Simulation summary

Task: estimate the HSE06 hybrid DFT result for substitutional Au on the Al site in wurtzite aluminum nitride (total magnetic moment 2 μB for q = 0 and 1 μB for q = -1).
Answer: mass-weighted displacement ΔQ between charge states 0 and -1 1.87 amu^½ Å and maximum ionic displacement between the 0 and -1 charge states 0.11 Å